Simulation summary

Formula & Symmetry & Method & Volume [Å³/atom] \\
\hline
AlGeP & P3m1, #156 & optPBE-vdW & 22.0 \\